compound; space group; system; functional; energy of formation [eV/atom]
Zr2TaTiSi4; Pm; m/n superlattice, m = 2, n = 2; vdW-DF-cx; -0.8